Q: What does r2SCAN+rVV10 give for 49ZrO2–35SiO2–16HfO2 glass (mol%) (remark: a learned potential made the glass; this method failed its lab check; its conductivities tend to be low)?
A: The Allen-Feldman thermal conductivity (600 K) is 0.947 W/(m K).

Task: estimate the r2SCAN+rVV10 result for Si0.69Ba0.31O0.676N0.676 glass (remark: a learned potential made the glass; this method failed its lab check; its conductivities tend to be low).
Answer: Allen-Feldman thermal conductivity (600 K) 0.757 W/(m K)

Q: What does r2SCAN+rVV10 give for 33.9Na2O–66.1SiO2 glass (mol%) (remark: a learned potential made the glass; this method failed its lab check; its conductivities tend to be low)?
A: The Allen-Feldman thermal conductivity (600 K) is 0.833 W/(m K).

Q: What does r2SCAN+rVV10 give for Ge20Se80 glass (remark: a learned potential made the glass; this method failed its lab check; its conductivities tend to be low)?
A: The Allen-Feldman thermal conductivity (600 K) is 0.134 W/(m K).

Q: What does r2SCAN+rVV10 give for Hf0.62Si0.38O1.063N0.624 glass (remark: a learned potential made the glass; this method failed its lab check; its conductivities tend to be low)?
A: The Allen-Feldman thermal conductivity (600 K) is 0.825 W/(m K).

Q: What does r2SCAN+rVV10 give for amorphous Ta67Ti13Ge12Hf8 oxide (remark: a learned potential made the glass; this method failed its lab check; its conductivities tend to be low)?
A: The Allen-Feldman thermal conductivity (600 K) is 0.839 W/(m K).

Q: What does r2SCAN+rVV10 give for Ge25As10Se65 glass (remark: a learned potential made the glass; this method failed its lab check; its conductivities tend to be low)?
A: The Allen-Feldman thermal conductivity (100 K) is 0.127 W/(m K), the Allen-Feldman thermal conductivity (150 K) is 0.136 W/(m K), the Allen-Feldman thermal conductivity (200 K) is 0.141 W/(m K), the Allen-Feldman thermal conductivity (250 K) is 0.143 W/(m K), the Allen-Feldman thermal conductivity (400 K) is 0.146 W/(m K) and the Allen-Feldman thermal conductivity (500 K) is 0.146 W/(m K).

Task: estimate the r2SCAN+rVV10 result for Ge17In12Ag5Te66 glass (remark: a learned potential made the glass; this method failed its lab check; its conductivities tend to be low).
Answer: Allen-Feldman thermal conductivity (100 K) 0.132 W/(m K), Allen-Feldman thermal conductivity (150 K) 0.137 W/(m K), Allen-Feldman thermal conductivity (200 K) 0.139 W/(m K), Allen-Feldman thermal conductivity (250 K) 0.140 W/(m K), Allen-Feldman thermal conductivity (400 K) 0.141 W/(m K) and Allen-Feldman thermal conductivity (500 K) 0.141 W/(m K)

Task: estimate the r2SCAN+rVV10 result for 75TiO2–13.1Ta2O5–11.9Nb2O5 glass (mol%) (remark: a learned potential made the glass; this method failed its lab check; its conductivities tend to be low).
Answer: Allen-Feldman thermal conductivity (600 K) 1.16 W/(m K)

Task: estimate the r2SCAN+rVV10 result for 31.5Nb2O5–29.8La2O3–38.7TiO2 glass (mol%) (remark: a learned potential made the glass; this method failed its lab check; its conductivities tend to be low).
Answer: Allen-Feldman thermal conductivity (600 K) 0.892 W/(m K)

Q: What does r2SCAN+rVV10 give for 89ZrO2-11HfO2 glass (mol%) (remark: a learned potential made the glass; this method failed its lab check; its conductivities tend to be low)?
A: The Allen-Feldman thermal conductivity (600 K) is 1.20 W/(m K).

Q: What does r2SCAN+rVV10 give for amorphous Sn71Mg22Ga7 oxide (remark: a learned potential made the glass; this method failed its lab check; its conductivities tend to be low)?
A: The Allen-Feldman thermal conductivity (100 K) is 0.438 W/(m K), the Allen-Feldman thermal conductivity (150 K) is 0.600 W/(m K), the Allen-Feldman thermal conductivity (200 K) is 0.716 W/(m K), the Allen-Feldman thermal conductivity (250 K) is 0.797 W/(m K), the Allen-Feldman thermal conductivity (400 K) is 0.925 W/(m K) and the Allen-Feldman thermal conductivity (500 K) is 0.963 W/(m K).